{"formula": "Cu2MgSiTeSe3", "sg": "Cm", "xc": "DFT (r2SCAN)", "wavenumber of the highest-lying longitudinal polar phonon [cm-1]": 414}
{"formula": "BaTa2N4", "sg": "Cc", "xc": "DFT (r2SCAN)", "wavenumber of the highest-lying longitudinal polar phonon [cm-1]": 972}
{"formula": "Ca2MnNb2O8", "sg": "C2/c", "xc": "r2SCAN+U and HSE06", "wavenumber of the highest-lying longitudinal polar phonon [cm-1]": 825}
{"formula": "vanadium disulfide", "sg": "Fmm2", "xc": "r2SCAN+U+rVV10 and PBEsol+U", "wavenumber of the highest-lying longitudinal polar phonon [cm-1]": 451}
{"formula": "BaCaMgSbAs", "sg": "Cmc2_1", "xc": "r2SCAN and r2SCAN+rVV10", "wavenumber of the highest-lying longitudinal polar phonon [cm-1]": 296}
{"formula": "SrSn4(PO4)6", "sg": "R-3", "xc": "DFT (r2SCAN)", "wavenumber of the highest-lying longitudinal polar phonon [cm-1]": 1259}
{"formula": "CaB3O5(OH)", "sg": "Pna2_1", "xc": "DFT (r2SCAN)", "wavenumber of the highest-lying longitudinal polar phonon [cm-1]": 3607}
{"formula": "NaAlTe2", "sg": "I4/mcm", "xc": "r2SCAN and r2SCAN+rVV10", "wavenumber of the highest-lying longitudinal polar phonon [cm-1]": 334}